DFT results

HISS gives an O vacancy near the interface of amorphous SiO2 on amorphous InGaZnO4 (4.3 Å into the amorphous InGaZnO4 from interface 2, at a site bonded to 4 Zn, Fermi level at the VBM of amorphous InGaZnO4, against O2 molecules) (remark: one site in one model; includes a wider rearrangement of the stack; not checked against measurements) a formation energy (q = 0) of 4.09 eV.
LAK on r2SCAN geometries predicts that a Ga atom (neighbours O at 1.87, 1.89, 1.91, 1.96 and 2.14 Å; nearest metal Zn at 2.78 Å; 4.55 Å from the defect) at an O vacancy (charge +1; the missing O was bonded to 1 Ga and 3 Zn; nearest metals Ga at 1.9 Å, Zn at 2.5 Å, Zn at 2.6 Å, Zn at 2.7 Å and Ga at 3.6 Å) in amorphous Ga-Zn-O with Ga:Zn = 1:1 (remark: a learned potential made the glass; this form is never the stable one in HSE06) has a s-projected atomic spin population (PAW sphere) of 0.004 electrons, a p component of the local spin magnetization in the PAW sphere of 0.004 electrons and a l = 2 spin population in the atom's PAW augmentation sphere of 0.002 electrons.
PBE0-D3(BJ) on r2SCAN+rVV10 geometries predicts that the reaction Si-O + H2O → Si-OH + H-O of one molecule with one Si-O bond in borophosphosilicate glass with three B and two P to 14 Si (modelled as Si28B6P4O75) (at one 1.62 Å bond picked for a low transition state, with the attacked Si bonded to 4 O, and the leaving O to 2 Si at an angle of 133° to the bond) (remark: the glass is a bond-switching model) has a calculated band gap at Γ of the host cell before the molecule is added of 7.81 eV, a calculated cell bandgap at the Γ point with the molecule adjacent, prior to reaction of 7.79 eV, a calculated transition-state band gap at Γ of 7.78 eV and a calculated Γ-point band gap of the product supercell of 7.76 eV.
HSE06 ΔSCF on r2SCAN+rVV10 geometries gives a C atom (in a molecule with no bond to the surface; bonded to H and 2 C; one of 5 alike) of intact adsorbed aniline on (101) face of alpha-cristobalite SiO2 carrying 4.9 hydroxyls per square nanometre as single silanols (coverage = 0.61/nm2) (remark: not checked against measurements) a core-level C 1s binding-energy shift (relative to C bonded to H and 2 C in gaseous aniline, 1.39 and 1.39 Å from its heavy neighbours) of 0.14 eV.